Simulation summary

We ran PET-OMat-S (machine-learned potential) on MgSnCTe (space group R3m, no. 160) and found that its frequency of the lowest Γ-point optical mode (negative values denote imaginary frequencies) is 51.35 cm⁻¹.
When Fe<sub>3</sub>CoNi<sub>3</sub> (space group Imm2, no. 44) is calculated with MEAM (force field), the frequency of the lowest Γ-point optical mode (negative values denote imaginary frequencies) is 86.02 cm⁻¹.
When CoAuGeSi (space group Pmn2<sub>1</sub>, no. 31) is calculated with MACE-MPA-0 (machine-learned potential), the frequency of the lowest Γ-point optical mode (negative values denote imaginary frequencies) is 37.18 cm⁻¹.
When MgCd<sub>2</sub>ZnS<sub>4</sub> (space group P3m1, no. 156) is calculated with PBEsol, the frequency of the lowest Γ-point optical mode (negative values denote imaginary frequencies) is 32.09 cm⁻¹, the mean clamped-ion dielectric constant is 5.615 and the mean long-wavelength refractive index is 2.370.
When ordered NiGe<sub>0.5</sub>Si<sub>0.5</sub> (space group P2<sub>1</sub>/m, no. 11) is calculated with PBE, the frequency of the lowest Γ-point optical mode (negative values denote imaginary frequencies) is 119.4 cm⁻¹.
When GdYSb<sub>2</sub> (space group R-3m, no. 166) is calculated with PET-OMat-S (machine-learned potential), the frequency of the lowest Γ-point optical mode (negative values denote imaginary frequencies) is 95.98 cm⁻¹.
When GaAlSb2 (space group Cm) is calculated with PBE, the frequency of the lowest Γ-point optical mode (negative values denote imaginary frequencies) is 47.48 cm⁻¹.
We ran PBEsol on ordered Sc<sub>0.5</sub>In<sub>0.5</sub>N (space group P3m1, no. 156) and found that its frequency of the lowest Γ-point optical mode (negative values denote imaginary frequencies) is 122.0 cm⁻¹.
We ran PBE on Zr<sub>5</sub>CN<sub>4</sub> (space group I4/mmm, no. 139) and found that its frequency of the lowest Γ-point optical mode (negative values denote imaginary frequencies) is 118.3 cm⁻¹.
When Pb4S2SeTe (space group C2/m) is calculated with PBEsol, the frequency of the lowest Γ-point optical mode (negative values denote imaginary frequencies) is 35.18 cm⁻¹.
When TlBiSeTe (space group R3m, no. 160) is calculated with PBEsol, the frequency of the lowest Γ-point optical mode (negative values denote imaginary frequencies) is 47.42 cm⁻¹.
We ran PET-OMat-S (machine-learned potential) on Ag<sub>2</sub>Ti<sub>2</sub>SiGe (space group Pmn2<sub>1</sub>, no. 31) and found that its frequency of the lowest Γ-point optical mode (negative values denote imaginary frequencies) is 71.14 cm⁻¹.
When In<sub>2</sub>GaAl<sub>2</sub>As<sub>5</sub> (space group R3m, no. 160) is calculated with PBE, the frequency of the lowest Γ-point optical mode (negative values denote imaginary frequencies) is 34.83 cm⁻¹.
We ran PET-OMAD-S (machine-learned potential) on ordered PbS<sub>0.8</sub>Se<sub>0.2</sub> (space group Immm, no. 71) and found that its frequency of the lowest Γ-point optical mode (negative values denote imaginary frequencies) is 31.23 cm⁻¹.
We ran PET-MAD-S 1.6+D3(BJ) (machine-learned potential) on Sb2BiBrI2 (space group P21) (remark: doubtful: it relaxed to a cell whose proportions differ from the given one's by over 8%) and found that its frequency of the lowest Γ-point optical mode (negative values denote imaginary frequencies) is 18.22 cm⁻¹.
We ran MACE-MPA-0 (machine-learned potential) on Ti<sub>2</sub>PtNiSi<sub>2</sub> (space group P2<sub>1</sub>/m, no. 11) and found that its frequency of the lowest Γ-point optical mode (negative values denote imaginary frequencies) is 96.67 cm⁻¹.